{"formula": "Cu2ZnSiS2Te2", "sg": "Fmm2", "xc": "r2SCAN", "me* [m0]": 0.30}
{"formula": "Sr-Ir compound Sr2Ir", "sg": "Fm-3m", "xc": "r2SCAN", "volume per atom [A^3/atom]": 31}
{"formula": "K2CdGeS4", "sg": "C2", "case": "in the K2CdSnS4 lattice", "xc": "HSE06", "remark": "without LO-TO splitting", "highest optical phonon frequency at Γ [cm-1]": 377}
{"formula": "strontium molybdenum fluoride SrMoF6", "sg": "I4/m", "case": "+1% uniaxial strain parallel to [110]", "xc": "PBEsol", "lowest zone-center optical phonon frequency (negative if imaginary) [cm-1]": 24.26}
{"formula": "LuZrSbO6", "sg": "P312", "xc": "PBEsol", "formation energy [eV per atom]": -2.7}
{"formula": "Zr3MoSi2Ge2", "sg": "Pmm2", "xc": "PBEsol", "lowest zone-center optical phonon frequency (negative if imaginary) [cm-1]": 46.68}
{"formula": "Pb2CaAsBr2Cl", "sg": "P4/mmm", "xc": "HSE06", "elastic stiffness c33 [GPa]": 80.54, "elastic stiffness c44 [GPa]": 11.67, "Poisson's ratio νH in the Hill approximation": 0.291, "vL (polycrystal) [km/s]": 3.333, "polycrystalline shear wave velocity [km/s]": 1.809, "Debye temperature from elastic constants [K]": 189.6}
{"formula": "CdPbF6", "sg": "R-3", "xc": "HSE06", "calculated energy gap [eV]": 4.3}